According to r²SCAN, of the electrons alone, at long wavelengths, monoclinic MgAlF5 [C2/c, No. 15] has an optical anisotropy Δn of 0.014 and an index of refraction of 1.385. According to HSEsol, of the electrons alone, at long wavelengths, CsScSnS4 [C2/m] has an optical anisotropy Δn of 0.460 and an index of refraction of 2.187. At the r²SCAN, of the electrons alone, at long wavelengths level, trigonal LaGa2AlN4 [P3121, No. 152] shows an optical anisotropy Δn of 0.062 and an index of refraction of 2.468. At the r²SCAN, of the electrons alone, at long wavelengths level, cubic BAsO3 [P213, No. 198] shows an optical anisotropy Δn of 0.000 and an index of refraction of 1.453. According to r²SCANh, of the electrons alone, at long wavelengths, rhombohedral YAgO2 [R-3m, No. 166] has an optical anisotropy Δn of 0.058 and an index of refraction of 2.082. According to HSEsol, of the electrons alone, at long wavelengths, tetragonal ordered Ga0.75Al0.25As [I-42m, No. 121] has an optical anisotropy Δn of 0.001 and an index of refraction of 3.175. According to HSEsol, of the electrons alone, at long wavelengths, monoclinic CdAlSiAs3 [Cc, No. 9] has an optical anisotropy Δn of 0.097 and an index of refraction of 3.102. At the r²SCANh, of the electrons alone, at long wavelengths level, YTiTaO6 [P312] shows an optical anisotropy Δn of 0.251 and an index of refraction of 2.094. At the HSEsol, of the electrons alone, at long wavelengths level, orthorhombic Be3AlAsTe3 [Pmn21, No. 31] shows an optical anisotropy Δn of 0.082 and an index of refraction of 2.716. According to PBE0, of the electrons alone, at long wavelengths, trigonal LaZrNbO6 [P312, No. 149] has an optical anisotropy Δn of 0.171 and an index of refraction of 2.010. According to r²SCAN, of the electrons alone, at long wavelengths, triclinic Zn(OH)2·H2O [P1, No. 1] has an optical anisotropy Δn of 0.025. According to r²SCAN, of the electrons alone, at long wavelengths, tetragonal SrO2 [I4/mmm, No. 139] has an optical anisotropy Δn of 0.082 and an index of refraction of 1.761. At the r²SCANh, of the electrons alone, at long wavelengths level, TaSbO4 [C2/c] shows an optical anisotropy Δn of 0.175 and an index of refraction of 2.279. In the lab, TaSbO4 (stibiotantalite, Pna21) shows a size of the birefringence of 0.08 (single crystal, at 589 nm) and a refractive index of 2.45 (at 589 nm, greatest principal value). At the r²SCAN, of the electrons alone, at long wavelengths level, rhombohedral MgTiWO6 [R3, No. 146] shows an optical anisotropy Δn of 0.104 and an index of refraction of 2.242. At the r²SCANh, of the electrons alone, at long wavelengths level, MgZnIn4Ge2N8 [P-4] shows an optical anisotropy Δn of 0.034 and an index of refraction of 2.451. At the r²SCAN, of the electrons alone, at long wavelengths level, Hf3GeO8 [P-43m] shows an optical anisotropy Δn of 0.000 and an index of refraction of 2.140.